First-principles data

r²SCAN+rVV10 run on isolated Pd(ads) at step B (triangular microfacet) of Al(111) (remark: this method missed its lab check on metal adatoms; one such structure, met by chance) finished: adsorption energy from the free atom, once it has entered or rearranged the surface = -5.678 eV